DFT results

Q: What does PET-MAD-S 1.6 (machine-learned potential) give for GaAl$_2$ (space group P$\bar{3}$m1, trigonal)?
A: The lowest zone-center optical phonon frequency (negative if imaginary) is 73.00 cm^-1.